First-principles data

Compound, Symmetry, System, Functional, Surface energy [J/m^2]
Mn5O8, C2/m, (100) surface, r²SCAN, 0.84
ScFeGe, No. 189, (30-31) surface, r²SCAN, 1.73